Computed values

Task: estimate the RPBE on r²SCAN geometries result for the point defect Na_i in HfN (space group Fm-3m) (remark: not checked against measurements).
Answer: E_sol(Na) vs. bulk Na 9.74 eV